Calculated properties

gaseous InEt3 (name: triethylindium) was studied in G0W0@ωB97X-D3(BJ)//ωB97X-D3(BJ) (remark: not checked against measurements), where its binding energy of occupied level 8 (counted from the highest, with levels of like energy grouped) equals 19.6 eV, its binding energy of occupied level 9 (counted from the highest, with levels of like energy grouped) equals 23.1 eV, its binding energy of occupied level 10 (counted from the highest, with levels of like energy grouped) equals 23.5 eV and its binding energy of occupied level 11 (counted from the highest, with levels of like energy grouped) equals 23.9 eV. gaseous P(SH)3 (name: tris(sulfanyl)phosphine) was studied in G0W0@ωB97X-D3(BJ)//ωB97X-D3(BJ) (remark: not checked against measurements), where its binding energy of occupied level 8 (counted from the highest, with levels of like energy grouped) equals 22.8 eV and its binding energy of occupied level 9 (counted from the highest, with levels of like energy grouped) equals 24.7 eV. Within G0W0@ωB97X-D3(BJ)//ωB97X-D3(BJ), gaseous Te(iPr)2 (name: diisopropyltellurium) (remark: not checked against measurements) is found to have a binding energy of occupied level 8 (counted from the highest, with levels of like energy grouped) of 14.6 eV, a binding energy of occupied level 9 (counted from the highest, with levels of like energy grouped) of 15.1 eV, a binding energy of occupied level 10 (counted from the highest, with levels of like energy grouped) of 15.7 eV, a binding energy of occupied level 11 (counted from the highest, with levels of like energy grouped) of 17.6 eV, a binding energy of occupied level 12 (counted from the highest, with levels of like energy grouped) of 19.2 eV and a binding energy of occupied level 13 (counted from the highest, with levels of like energy grouped) of 20.1 eV. gaseous InH2Cl (name: chlorodihydridoindium) was studied in G0W0@ωB97X-D3(BJ)//ωB97X-D3(BJ) (remark: not checked against measurements), where its binding energy of occupied level 8 (counted from the highest, with levels of like energy grouped) equals 25.6 eV.